{"compound": "ThCo3Ni2", "space_group": "P6/mmm", "method": "r²SCAN", "transport spin polarization [%]": 0.0, "ω_p,min over all directions [eV]": 3.07, "max. eigenvalue of the ω_p tensor [eV]": 3.31, "resistivity × mean free path (ρλ) [10⁻¹⁶ Ω m²]": 13.8, "product of bulk resistivity and mean free path along the most favourable axis [10⁻¹⁶ Ω m²]": 13.5, "resistivity times electron mean free path along the axis where the product is largest [10⁻¹⁶ Ω m²]": 14.0}
{"compound": "ThMn2Fe3", "space_group": "P6mm", "method": "r²SCAN", "transport spin polarization [%]": 0.0, "ω_p,min over all directions [eV]": 1.86, "max. eigenvalue of the ω_p tensor [eV]": 2.28, "resistivity × mean free path (ρλ) [10⁻¹⁶ Ω m²]": 19.8, "product of bulk resistivity and mean free path along the most favourable axis [10⁻¹⁶ Ω m²]": 17.4, "resistivity times electron mean free path along the axis where the product is largest [10⁻¹⁶ Ω m²]": 27.4}
{"compound": "ZrMnAs", "space_group": "F-43m", "method": "r²SCAN", "transport spin polarization [%]": -100, "ω_p,min over all directions [eV]": 1.81, "max. eigenvalue of the ω_p tensor [eV]": 1.81, "resistivity × mean free path (ρλ) [10⁻¹⁶ Ω m²]": 31.6, "product of bulk resistivity and mean free path along the most favourable axis [10⁻¹⁶ Ω m²]": 31.6, "resistivity times electron mean free path along the axis where the product is largest [10⁻¹⁶ Ω m²]": 31.6}
{"compound": "L12 VPt3", "method": "r²SCAN", "transport spin polarization [%]": 47, "ω_p,min over all directions [eV]": 4.63, "max. eigenvalue of the ω_p tensor [eV]": 4.63, "resistivity × mean free path (ρλ) [10⁻¹⁶ Ω m²]": 9.4, "product of bulk resistivity and mean free path along the most favourable axis [10⁻¹⁶ Ω m²]": 9.4, "resistivity times electron mean free path along the axis where the product is largest [10⁻¹⁶ Ω m²]": 9.4}
{"compound": "MnRuAs", "space_group": "P4/nmm", "method": "r²SCAN", "transport spin polarization [%]": 0.0, "ω_p,min over all directions [eV]": 0.94, "max. eigenvalue of the ω_p tensor [eV]": 2.72, "resistivity × mean free path (ρλ) [10⁻¹⁶ Ω m²]": 30.8, "product of bulk resistivity and mean free path along the most favourable axis [10⁻¹⁶ Ω m²]": 22.8, "resistivity times electron mean free path along the axis where the product is largest [10⁻¹⁶ Ω m²]": 102.1}
{"compound": "VMnGe", "space_group": "F-43m", "method": "r²SCAN", "transport spin polarization [%]": -8, "ω_p,min over all directions [eV]": 4.12, "max. eigenvalue of the ω_p tensor [eV]": 4.12, "resistivity × mean free path (ρλ) [10⁻¹⁶ Ω m²]": 13.1, "product of bulk resistivity and mean free path along the most favourable axis [10⁻¹⁶ Ω m²]": 13.1, "resistivity times electron mean free path along the axis where the product is largest [10⁻¹⁶ Ω m²]": 13.1}
{"compound": "Ta2Mn3OsC", "space_group": "P4/mmm", "method": "r²SCAN", "transport spin polarization [%]": -30, "ω_p,min over all directions [eV]": 2.51, "max. eigenvalue of the ω_p tensor [eV]": 4.29, "resistivity × mean free path (ρλ) [10⁻¹⁶ Ω m²]": 14.9, "product of bulk resistivity and mean free path along the most favourable axis [10⁻¹⁶ Ω m²]": 11.6, "resistivity times electron mean free path along the axis where the product is largest [10⁻¹⁶ Ω m²]": 34.4}
{"compound": "Fe8N", "space_group": "I4/mmm", "method": "r²SCAN", "transport spin polarization [%]": -20, "ω_p,min over all directions [eV]": 2.74, "max. eigenvalue of the ω_p tensor [eV]": 2.96, "resistivity × mean free path (ρλ) [10⁻¹⁶ Ω m²]": 21.7, "product of bulk resistivity and mean free path along the most favourable axis [10⁻¹⁶ Ω m²]": 21.5, "resistivity times electron mean free path along the axis where the product is largest [10⁻¹⁶ Ω m²]": 22.2}